Relaxed structures from a DFT study of a Ga vacancy near the interface of SiO2 on GaN(1-100)

They can include metastable forms and reference structures, such as a clean host or a free molecule. Learned potentials proposed many of the starting structures, and made any amorphous part.

A periodic cell (Ga79H4N80O70Si35, charge +2, net moment 1 μB), relaxed in r2SCAN:
268
Lattice="12.7344 0 0 0 10.3688 0 -0.7418 0.9081 25.2844" pbc="T T T"
N 10.877 4.676 0.418
N 1.744 9.948 0.444
N 10.503 9.735 0.487
Ga 10.882 2.687 0.594
N 4.565 4.855 0.616
Ga 10.931 7.872 0.645
Ga 1.355 8.03 0.597
Ga 1.44 2.791 0.657
N 7.699 4.611 0.698
N 1.401 4.755 0.654
Ga 7.737 8.014 0.675
Ga 4.601 2.902 0.804
Ga 4.535 8.074 0.789
N 4.62 10.03 0.777
N 7.683 9.989 0.855
Ga 7.727 2.704 0.951
Ga 9.326 5.344 1.547
Ga 12.478 5.4 1.476
N 12.522 2.444 1.591
Ga 6.16 5.439 1.644
Ga 2.964 5.49 1.588
N 9.326 7.29 1.635
N 12.537 7.37 1.593
Ga 9.312 0.219 1.742
Ga 3.006 0.307 1.705
N 9.399 2.146 1.74
N 2.989 2.244 1.685
N 2.907 7.431 1.669
N 6.151 7.382 1.674
Ga 6.141 0.266 1.811
N 6.109 2.205 1.834
N 2.967 4.816 3.434
N 9.34 4.767 3.428
N 12.502 4.79 3.371
Ga 12.523 8.058 3.427
Ga 9.372 2.819 3.533
Ga 12.512 2.815 3.474
Ga 2.96 2.863 3.506
N 6.145 4.805 3.492
Ga 2.929 8.033 3.497
Ga 6.152 8.003 3.513
Ga 9.347 7.966 3.466
N 9.337 9.924 3.534
N 12.523 9.947 3.546
N 2.969 9.99 3.503
Ga 6.145 2.855 3.606
N 6.143 9.954 3.597
Ga 1.35 5.439 4.341
Ga 10.937 5.423 4.349
Ga 1.336 0.245 4.372
Ga 10.969 0.215 4.383
N 1.368 2.209 4.405
N 10.95 2.18 4.437
Ga 4.541 5.449 4.394
Ga 7.761 5.422 4.385
N 1.355 7.378 4.422
N 4.534 7.394 4.427
N 7.752 7.366 4.426
N 10.945 7.361 4.399
Ga 7.762 0.226 4.451
Ga 4.537 0.251 4.453
N 4.534 2.206 4.465
N 7.768 2.185 4.458
Ga 1.362 2.837 6.228
Ga 10.932 2.829 6.247
N 1.36 4.793 6.208
N 4.552 4.8 6.248
N 7.755 4.786 6.242
N 10.931 4.784 6.217
Ga 1.363 8.027 6.244
Ga 10.947 8.014 6.227
Ga 4.548 2.848 6.271
Ga 7.763 2.833 6.27
Ga 4.54 8.019 6.26
Ga 7.754 8.008 6.253
N 1.382 9.978 6.259
N 4.545 9.971 6.288
N 7.75 9.96 6.289
N 10.924 9.963 6.266
Ga 2.944 5.438 7.134
Ga 6.159 5.429 7.144
Ga 12.513 5.431 7.144
Ga 12.517 10.601 7.148
N 2.953 2.199 7.169
N 6.156 2.197 7.181
N 9.345 2.193 7.204
N 12.516 2.19 7.175
Ga 9.352 5.423 7.151
N -0.205 7.381 7.216
N 2.949 7.389 7.22
N 6.141 7.379 7.18
N 9.356 7.373 7.172
Ga 2.949 10.615 7.165
Ga 6.149 10.611 7.153
Ga 9.351 10.606 7.169
Ga -0.237 2.841 8.98
Ga 2.953 2.849 8.967
Ga 6.168 2.848 8.989
Ga 9.34 2.839 9.022
N -0.223 4.796 9.009
N 2.948 4.802 8.99
N 6.163 4.798 9.008
N 9.348 4.787 9.014
Ga 6.144 8.012 9
Ga 9.366 8.015 8.987
N -0.222 9.962 9.017
N 2.956 9.975 9.034
N 6.148 9.965 9.005
N 9.341 9.97 9.024
Ga -0.197 8.011 9.052
Ga 2.945 8.023 9.055
N 1.366 2.182 9.883
N 4.562 2.187 9.89
Ga 4.551 5.447 9.868
Ga 7.765 5.41 9.932
Ga 1.362 5.461 9.914
N 7.755 7.362 9.883
Ga 1.347 10.594 9.9
Ga 4.567 10.606 9.866
Ga 7.741 10.631 9.878
Ga 10.932 10.614 9.925
N 7.735 2.213 9.974
N 10.927 2.202 9.961
Ga 10.927 5.416 9.955
N 4.547 7.399 10.001
N 10.944 7.37 9.973
N 1.393 7.408 10.103
Ga 1.336 2.902 11.637
Ga 4.567 2.887 11.658
N 1.357 4.846 11.745
N 4.549 4.824 11.695
Ga 7.783 8.026 11.652
N 7.709 9.975 11.705
Ga 7.734 2.853 11.813
Ga 10.932 2.857 11.783
N 7.783 4.789 11.817
N 10.908 4.801 11.82
Ga 4.559 7.981 11.844
Ga 10.95 8.002 11.786
N 1.374 9.924 11.812
N 4.549 9.944 11.791
N 10.94 9.954 11.76
Ga 1.383 7.98 12.016
Ga 2.949 10.724 12.376
N 2.945 2.231 12.532
N -0.168 2.152 12.624
Ga 6.166 10.61 12.606
Ga 9.327 10.596 12.621
N 6.087 2.16 12.732
N 9.334 2.155 12.668
Ga 2.969 5.405 12.682
Ga 6.146 5.352 12.658
N 6.245 7.345 12.655
N 9.31 7.429 12.679
Ga -0.238 10.565 12.735
Ga -0.23 5.37 12.786
Ga 9.352 5.442 12.822
N -0.252 7.327 12.939
N 3.096 7.382 13.115
H 9.365 2.436 13.651
Si 2.885 2.846 14.199
O 2.912 4.427 14.187
O 5.937 4.406 14.206
O 9.051 9.781 14.204
Si 0.031 2.748 14.263
Si 5.742 2.829 14.349
O -0.143 4.333 14.282
Si 6.379 7.842 14.302
Si 9.212 8.193 14.275
O 6.054 9.523 14.279
O -0.167 9.624 14.297
Si 12.159 8.094 14.548
O 9.521 5.073 14.592
O 1.508 2.236 14.775
O 4.259 2.265 14.806
Si 3.585 7.511 14.876
O 7.827 7.593 14.939
H 5.308 9.753 14.878
O 11.636 1.906 15.045
O 5.167 7.086 15.014
O 10.602 7.824 14.964
O 6.635 2.102 15.44
O 3.723 9.041 15.56
O 2.762 6.528 15.827
O 0.139 7.391 15.797
Si 9.38 4.7 16.156
O 7.909 4.099 16.406
Si 11.374 2.276 16.603
O 10.399 3.531 16.597
Si 7.296 2.68 16.809
O 8.277 1.454 17.082
O 0.06 2.701 17.229
Si 3.841 9.25 17.245
O 9.589 5.855 17.254
O 10.794 1.014 17.412
Si 0.043 7.619 17.42
Si 2.74 6.466 17.477
O 2.691 10.332 17.547
O 0.306 9.208 17.596
O 3.617 7.775 17.862
O 5.23 9.73 17.934
O 1.22 6.649 17.974
O 6.353 2.971 18.062
O 3.399 5.152 18.127
Si 9.361 1.04 18.173
O 11.43 7.291 18.213
Si 1.38 10.028 18.471
Si 10.079 6.512 18.647
O 9.019 9.968 18.725
Si 0.426 2.544 18.8
O 0.821 1.013 19.094
O 1.619 3.534 19.102
O 8.875 7.464 19.136
O 9.373 2.198 19.305
O 4.139 2.827 19.258
Si 3.102 4.054 19.306
Si 5.719 2.587 19.494
O 1.836 9.026 19.621
Si 5.599 9.884 19.56
O 11.899 2.964 19.692
O 6.02 1.046 19.818
Si 8.518 8.881 19.797
O 10.413 5.568 19.938
O 6.9 8.994 19.965
Si 10.577 2.367 20.387
O 4.284 9.571 20.465
O 6.316 3.451 20.726
O 3.193 4.659 20.788
O 3.297 7.217 20.796
Si 2.899 8.764 20.791
O 10.92 0.873 20.868
O 8.156 5.293 21.169
O 5.497 5.888 21.205
O 9.398 9.091 21.156
Si 9.753 5.033 21.333
O 10.071 3.443 21.474
Si 6.662 4.805 21.54
Si 3.894 5.914 21.49
O 12.045 8.948 21.734
Si 10.709 9.882 21.721
O 2.045 9.085 22.111
O 10.35 5.704 22.713
Si 0.564 9.255 22.757
O 0.33 10.859 23.038
O 3.479 5.85 23.064
O 6.635 4.679 23.161
O 10.506 10.411 23.228
O 8.138 11.089 23.645
O 2.692 0.953 23.678
O 5.428 11.119 23.835
O 8.265 6.567 23.926
Si 1.162 1.294 24.133
Si 9.87 6.425 24.095
O 5.627 6.842 24.138
O 0.517 8.422 24.136
Si 9.659 1.001 24.161
Si 6.879 5.849 24.247
O 0.772 2.825 24.35
Si 4.03 6.648 24.349
O 10.131 2.513 24.399
O 10.443 7.883 24.353
Si 6.853 1.2 24.495
Si 4.04 1.341 24.454
O 4.079 2.935 24.54
O 3.46 8.125 24.505
H 7.096 8.723 24.454
O 7.009 2.764 24.664
H 0.68 6.019 24.977

A periodic cell (Ga79H4N80O70Si35, net moment 3 μB), relaxed in r2SCAN:
268
Lattice="12.7344 0 0 0 10.3688 0 -0.7418 0.9081 25.2844" pbc="T T T"
N 10.89 4.685 0.405
N 10.57 9.772 0.514
N 1.672 9.994 0.485
Ga 10.896 2.69 0.577
Ga 1.451 2.791 0.64
N 1.413 4.761 0.647
N 4.579 4.86 0.622
Ga 10.941 7.908 0.635
Ga 1.373 8.096 0.597
N 7.712 4.618 0.69
Ga 7.748 8.025 0.674
Ga 4.61 2.905 0.801
Ga 4.541 8.086 0.786
N 4.635 10.038 0.78
Ga 7.737 2.71 0.944
N 7.693 9.996 0.856
Ga 9.341 5.355 1.537
Ga 12.492 5.412 1.457
N 12.534 2.436 1.578
Ga 6.173 5.446 1.643
Ga 2.971 5.503 1.584
N 9.34 7.299 1.627
N 12.548 7.381 1.584
Ga 9.333 0.224 1.724
Ga 2.989 0.303 1.676
N 9.41 2.156 1.73
N 3.001 2.252 1.676
N 2.917 7.439 1.667
N 6.162 7.389 1.667
Ga 6.149 0.276 1.806
N 6.123 2.215 1.831
N 2.978 4.823 3.427
N 9.348 4.776 3.416
N 12.511 4.802 3.358
Ga 12.533 7.981 3.42
Ga 9.375 2.83 3.521
Ga 12.523 2.833 3.459
Ga 2.978 2.871 3.492
N 6.156 4.813 3.486
Ga 2.945 8.038 3.492
Ga 6.162 8.009 3.508
Ga 9.352 7.971 3.459
N 9.345 9.933 3.522
N 2.981 9.997 3.489
Ga 6.155 2.863 3.603
N 6.153 9.96 3.586
N 12.532 9.896 3.664
Ga 1.367 5.435 4.342
Ga 10.941 5.42 4.349
Ga 7.763 0.234 4.449
Ga 10.921 0.244 4.413
Ga 1.404 0.274 4.397
Ga 4.552 0.258 4.448
N 1.376 2.219 4.389
N 7.779 2.193 4.448
N 10.96 2.191 4.421
Ga 7.769 5.431 4.386
Ga 4.552 5.456 4.395
N 1.368 7.38 4.414
N 4.545 7.4 4.419
N 7.762 7.375 4.417
N 10.951 7.364 4.393
N 4.544 2.213 4.454
Ga 1.371 2.844 6.231
N 1.368 4.798 6.196
N 4.562 4.804 6.235
N 7.763 4.792 6.229
N 10.938 4.79 6.203
Ga 1.376 8.024 6.249
Ga 10.955 8.012 6.235
N 1.385 9.98 6.238
Ga 7.768 2.839 6.271
Ga 10.94 2.837 6.25
Ga 4.557 2.851 6.271
Ga 4.55 8.025 6.262
Ga 7.758 8.015 6.255
N 4.552 9.977 6.269
N 7.757 9.967 6.274
N 10.938 9.967 6.251
Ga 2.956 5.44 7.139
Ga 12.521 5.433 7.147
N -0.211 2.195 7.158
N 2.959 2.202 7.151
N 6.165 2.202 7.165
N 9.355 2.197 7.188
Ga 6.166 5.434 7.15
Ga 9.356 5.426 7.155
N -0.197 7.385 7.203
N 2.958 7.391 7.202
N 6.149 7.384 7.168
N 9.364 7.377 7.158
Ga -0.203 10.608 7.163
Ga 2.964 10.617 7.176
Ga 6.152 10.614 7.164
Ga 9.351 10.611 7.173
Ga -0.223 2.838 8.985
Ga 2.963 2.842 8.972
Ga 6.167 2.845 8.994
Ga 9.342 2.838 9.027
N -0.22 4.795 8.99
N 2.956 4.799 8.972
N 6.171 4.798 8.991
N 9.353 4.788 8.998
Ga 6.143 8.02 9.008
Ga 9.37 8.018 8.99
N -0.204 9.968 8.996
N 2.961 9.973 9
N 6.146 9.97 8.987
N 9.35 9.973 9.001
Ga -0.179 8.02 9.058
Ga 2.958 8.028 9.06
N 1.371 2.179 9.861
N 4.568 2.188 9.867
N 10.934 2.201 9.943
Ga 4.559 5.444 9.877
Ga 7.768 5.409 9.937
Ga 1.37 5.458 9.909
N 7.764 7.362 9.863
Ga 1.38 10.583 9.942
Ga 4.554 10.597 9.917
Ga 7.735 10.627 9.884
Ga 10.946 10.611 9.916
N 7.741 2.214 9.956
Ga 10.931 5.415 9.951
N 4.551 7.394 9.984
N 10.954 7.369 9.952
N 1.401 7.402 10.081
Ga 1.377 2.871 11.638
Ga 7.773 8.036 11.649
Ga 4.552 2.848 11.666
N 1.359 4.833 11.719
N 4.561 4.805 11.68
N 4.532 9.96 11.735
N 7.721 9.981 11.682
N 10.948 9.954 11.731
Ga 7.713 2.836 11.818
Ga 10.941 2.849 11.781
N 7.785 4.778 11.797
N 10.907 4.796 11.802
Ga 10.957 8.005 11.776
N 1.385 9.933 11.765
Ga 4.574 8.026 11.851
Ga 1.411 8.013 12.02
N 2.95 2.228 12.52
N -0.163 2.146 12.61
N 9.337 2.149 12.648
N 6.25 7.335 12.615
Ga 9.325 10.584 12.601
N 6.088 2.142 12.722
Ga 2.982 5.415 12.655
Ga 6.146 5.38 12.656
N 9.321 7.421 12.653
Ga -0.203 10.545 12.7
Ga 6.134 10.547 12.675
Ga 2.96 10.616 12.726
Ga -0.215 5.368 12.754
Ga 9.342 5.439 12.808
N -0.243 7.321 12.912
N 3.099 7.368 13.113
H 9.366 2.427 13.631
Si 0.034 2.757 14.243
Si 2.892 2.865 14.164
O 5.991 4.411 14.187
O 2.88 4.452 14.158
O 6.095 9.537 14.199
O 9.164 9.773 14.198
H 2.884 10.284 14.202
Si 5.755 2.839 14.328
O -0.196 4.339 14.257
Si 6.372 7.964 14.264
Si 9.219 8.177 14.262
O -0.225 9.612 14.276
Si 12.151 8.072 14.521
O 9.464 5.015 14.58
O 1.506 2.298 14.782
O 4.27 2.357 14.823
Si 3.63 7.475 14.896
O 7.83 7.595 14.896
O 10.605 7.747 14.947
O 11.648 1.911 15.044
O 5.21 7.075 14.953
O 6.671 2.141 15.424
O 3.681 8.915 15.686
O 0.166 7.377 15.764
O 2.851 6.442 15.859
Si 9.362 4.695 16.153
O 7.9 4.125 16.51
Si 11.371 2.279 16.591
O 10.38 3.521 16.595
Si 7.278 2.684 16.814
O 8.265 1.461 17.105
O 0.043 2.713 17.245
O 9.629 5.865 17.231
Si 3.893 9.17 17.291
O 10.791 1.017 17.412
Si 0.096 7.59 17.384
Si 2.785 6.418 17.493
O 0.397 9.17 17.574
O 2.793 10.303 17.659
O 1.243 6.591 17.948
O 3.627 7.717 17.975
O 5.287 9.635 18.001
O 6.313 2.92 18.069
Si 9.362 1.055 18.177
O 3.423 5.101 18.175
O 11.477 7.294 18.197
Si 1.433 9.996 18.485
Si 10.118 6.525 18.617
Si 0.428 2.513 18.801
O 9.02 9.997 18.771
O 0.809 0.976 19.07
O 1.632 3.482 19.125
O 8.921 7.483 19.121
O 9.39 2.214 19.311
O 4.141 2.779 19.342
Si 3.107 4.01 19.343
Si 5.726 2.541 19.516
Si 5.625 9.834 19.604
O 11.925 2.945 19.725
O 1.818 9.013 19.682
Si 8.548 8.878 19.819
O 6.035 1.005 19.863
O 10.43 5.58 19.922
O 6.937 8.965 20.039
Si 10.586 2.372 20.398
O 4.308 9.525 20.519
O 6.352 3.424 20.73
O 3.17 4.626 20.827
O 3.276 7.19 20.849
Si 2.905 8.745 20.825
O 10.91 0.881 20.899
O 8.161 5.307 21.15
O 5.485 5.85 21.206
O 9.435 9.068 21.178
Si 9.761 5.051 21.311
O 10.078 3.464 21.471
Si 6.676 4.791 21.529
Si 3.884 5.88 21.511
Si 10.728 9.883 21.745
O 12.07 8.957 21.752
O 2.07 9.086 22.155
O 10.352 5.729 22.696
Si 0.584 9.265 22.782
O 3.489 5.819 23.092
O 0.341 10.863 23.066
O 6.668 4.681 23.154
O 10.523 10.409 23.252
O 2.687 0.968 23.704
O 8.163 11.088 23.669
O 5.438 11.121 23.836
O 8.275 6.584 23.922
Si 9.88 6.439 24.086
O 5.637 6.839 24.125
Si 9.69 1.01 24.191
Si 1.148 1.293 24.19
Si 6.894 5.853 24.238
O 0.521 8.418 24.155
O 0.805 2.854 24.325
O 10.115 2.548 24.366
Si 4.043 6.645 24.355
O 10.453 7.895 24.355
Si 6.866 1.201 24.495
Si 4.046 1.345 24.454
O 4.112 2.94 24.539
O 3.477 8.123 24.506
H 7.094 8.729 24.453
O 7.012 2.767 24.66
H 0.697 6.033 24.974

A periodic cell (Ga79H4N80O70Si35, charge +1, net moment 4 μB), relaxed in r2SCAN:
268
Lattice="12.7344 0 0 0 10.3688 0 -0.7418 0.9081 25.2844" pbc="T T T"
N 10.887 4.692 0.401
N 1.774 9.962 0.432
N 10.524 9.754 0.498
Ga 10.884 2.713 0.579
Ga 1.465 2.825 0.643
N 1.417 4.784 0.637
N 4.581 4.872 0.618
Ga 10.936 7.883 0.629
Ga 1.38 8.034 0.589
N 7.711 4.629 0.683
Ga 7.745 8.03 0.661
Ga 4.622 2.925 0.798
Ga 4.555 8.087 0.778
N 4.637 10.046 0.755
N 7.696 10.006 0.838
Ga 7.737 2.726 0.941
Ga 9.334 5.361 1.536
Ga 12.487 5.411 1.457
N 12.536 2.484 1.581
Ga 2.984 5.51 1.587
Ga 6.177 5.456 1.642
N 9.338 7.31 1.621
N 12.549 7.395 1.584
Ga 9.311 0.242 1.733
Ga 3.041 0.334 1.692
N 9.412 2.165 1.729
N 3.003 2.266 1.672
N 6.167 7.401 1.662
N 2.923 7.452 1.662
Ga 6.156 0.284 1.8
N 6.125 2.221 1.823
N 2.98 4.833 3.422
N 9.348 4.785 3.41
N 12.511 4.811 3.352
Ga 12.533 7.97 3.435
Ga 9.373 2.84 3.527
Ga 12.522 2.846 3.484
Ga 2.982 2.885 3.502
N 6.157 4.82 3.48
Ga 2.949 8.045 3.497
Ga 6.164 8.016 3.51
Ga 9.351 7.977 3.463
N 9.345 9.939 3.518
N 2.983 10.007 3.482
Ga 6.158 2.871 3.603
N 6.154 9.967 3.575
N 12.534 9.896 3.69
Ga 1.417 0.286 4.416
Ga 10.909 0.253 4.432
N 1.38 2.227 4.388
N 4.545 2.22 4.449
N 7.779 2.199 4.444
N 10.959 2.196 4.422
Ga 1.372 5.439 4.35
Ga 7.767 5.436 4.391
Ga 10.935 5.424 4.356
Ga 4.557 5.462 4.4
N 1.371 7.386 4.413
N 4.546 7.408 4.413
N 7.763 7.381 4.413
N 10.95 7.368 4.391
Ga 7.759 0.24 4.456
Ga 4.56 0.266 4.457
Ga 1.373 2.85 6.244
N 1.368 4.801 6.193
N 4.562 4.808 6.231
N 7.763 4.795 6.226
N 10.938 4.793 6.201
Ga 10.954 8.011 6.245
N 1.384 9.981 6.237
Ga 7.767 2.842 6.276
Ga 10.939 2.841 6.263
Ga 4.559 2.855 6.276
Ga 1.377 8.023 6.26
Ga 4.551 8.028 6.268
Ga 7.758 8.017 6.262
N 4.552 9.979 6.265
N 7.756 9.97 6.271
N 10.94 9.967 6.253
N 2.961 2.204 7.149
Ga 2.958 5.442 7.146
N -0.21 2.197 7.157
N 6.165 2.204 7.162
N 9.354 2.199 7.187
Ga 6.167 5.436 7.156
Ga 9.354 5.428 7.162
Ga 12.52 5.435 7.155
N -0.196 7.387 7.202
N 2.959 7.393 7.2
N 6.15 7.386 7.165
N 9.363 7.378 7.158
Ga -0.203 10.611 7.175
Ga 2.968 10.62 7.184
Ga 6.152 10.616 7.172
Ga 9.348 10.613 7.182
Ga -0.223 2.838 8.993
Ga 2.964 2.842 8.979
Ga 6.167 2.845 9
Ga 9.341 2.838 9.035
N -0.22 4.795 8.988
N 2.955 4.799 8.971
N 6.17 4.797 8.989
N 9.353 4.787 8.997
Ga 6.143 8.019 9.014
Ga 9.37 8.017 8.998
N -0.204 9.967 8.997
N 2.96 9.972 9
N 6.145 9.969 8.986
N 9.35 9.972 9.001
Ga -0.179 8.018 9.068
Ga 2.958 8.027 9.068
N 1.372 2.177 9.86
N 4.568 2.186 9.867
N 10.933 2.2 9.943
Ga 4.559 5.443 9.883
Ga 7.767 5.408 9.943
Ga 1.37 5.456 9.915
N 7.763 7.36 9.863
Ga 1.38 10.582 9.95
Ga 4.554 10.596 9.923
Ga 7.734 10.626 9.89
Ga 10.945 10.609 9.923
N 7.74 2.212 9.956
Ga 10.93 5.414 9.957
N 4.551 7.392 9.983
N 10.953 7.368 9.952
N 1.401 7.4 10.081
Ga 1.377 2.868 11.643
Ga 4.552 2.845 11.671
N 1.358 4.83 11.719
N 4.56 4.802 11.681
Ga 7.772 8.032 11.654
N 4.531 9.957 11.736
N 7.72 9.977 11.683
N 10.947 9.95 11.733
Ga 7.711 2.833 11.824
Ga 10.94 2.847 11.787
N 7.784 4.774 11.796
N 10.906 4.793 11.802
Ga 10.957 8.001 11.782
N 1.385 9.93 11.767
Ga 4.572 8.023 11.857
Ga 1.412 8.01 12.03
N 2.949 2.224 12.522
N -0.163 2.142 12.611
N 9.336 2.146 12.649
N 6.248 7.332 12.616
Ga 9.325 10.581 12.607
N 6.087 2.138 12.723
Ga 2.981 5.411 12.658
Ga 6.145 5.377 12.66
N 9.32 7.417 12.654
Ga -0.204 10.542 12.706
Ga 6.133 10.544 12.681
Ga 2.959 10.613 12.731
Ga -0.216 5.365 12.758
Ga 9.34 5.436 12.811
N -0.244 7.317 12.913
N 3.097 7.364 13.114
H 9.365 2.424 13.632
Si 0.033 2.753 14.246
Si 2.891 2.861 14.167
O 2.878 4.448 14.159
O 5.99 4.407 14.188
O 6.092 9.532 14.2
O 9.162 9.768 14.201
H 2.884 10.276 14.206
Si 5.754 2.835 14.331
O -0.198 4.334 14.258
Si 6.371 7.96 14.267
Si 9.217 8.172 14.266
O -0.225 9.606 14.278
Si 12.15 8.066 14.525
O 9.458 5.004 14.578
O 1.504 2.292 14.783
O 4.269 2.352 14.824
Si 3.628 7.469 14.9
O 7.828 7.589 14.897
O 10.604 7.74 14.948
O 11.646 1.905 15.043
O 5.207 7.069 14.953
O 6.671 2.136 15.424
O 3.678 8.911 15.686
O 0.165 7.369 15.766
O 2.851 6.437 15.864
Si 9.357 4.687 16.152
O 7.896 4.119 16.517
Si 11.368 2.273 16.589
O 10.374 3.513 16.596
Si 7.274 2.677 16.817
O 8.255 1.449 17.113
O 0.038 2.711 17.246
O 9.629 5.861 17.226
Si 3.89 9.168 17.29
O 10.789 1.012 17.413
Si 0.093 7.584 17.386
Si 2.784 6.415 17.498
O 0.391 9.166 17.572
O 2.79 10.3 17.66
O 1.241 6.589 17.954
O 3.623 7.717 17.98
O 5.285 9.635 17.997
O 6.307 2.914 18.072
Si 9.359 1.044 18.175
O 3.421 5.101 18.187
O 11.476 7.289 18.203
Si 1.426 9.995 18.479
Si 10.117 6.516 18.611
Si 0.424 2.51 18.799
O 9.032 9.984 18.773
O 0.804 0.973 19.071
O 1.625 3.479 19.133
O 8.919 7.467 19.127
O 9.385 2.199 19.316
O 4.134 2.769 19.345
Si 3.103 4.002 19.344
Si 5.72 2.534 19.515
Si 5.625 9.83 19.598
O 11.922 2.939 19.73
O 1.808 9.015 19.684
Si 8.544 8.866 19.812
O 6.031 1 19.87
O 10.427 5.564 19.917
O 6.935 8.959 20.036
Si 10.582 2.365 20.395
O 4.31 9.514 20.517
O 6.342 3.42 20.735
O 3.171 4.61 20.835
O 3.262 7.179 20.843
Si 2.907 8.736 20.808
O 10.909 0.878 20.915
O 8.158 5.301 21.156
O 5.481 5.854 21.206
O 9.427 9.057 21.181
Si 9.757 5.039 21.302
O 10.073 3.452 21.478
Si 6.668 4.789 21.522
Si 3.879 5.874 21.501
O 12.067 8.943 21.743
Si 10.723 9.869 21.732
O 2.077 9.077 22.151
O 10.349 5.716 22.694
Si 0.588 9.251 22.753
O 0.348 10.858 23.039
O 3.49 5.822 23.09
O 6.658 4.691 23.155
O 10.53 10.382 23.256
O 8.163 11.106 23.635
O 2.716 0.987 23.654
O 5.451 11.145 23.82
O 8.274 6.599 23.922
Si 1.187 1.303 24.111
Si 9.878 6.439 24.07
O 5.638 6.861 24.129
O 0.521 8.424 24.142
Si 9.683 0.996 24.159
Si 6.89 5.867 24.228
Si 4.043 6.655 24.344
Si 4.063 1.366 24.435
O 10.179 2.502 24.411
O 0.768 2.823 24.355
O 10.469 7.887 24.351
H 7.107 8.748 24.438
Si 6.876 1.219 24.48
O 4.102 2.958 24.533
O 3.467 8.13 24.504
O 7.045 2.781 24.656
H 0.701 6.053 24.962
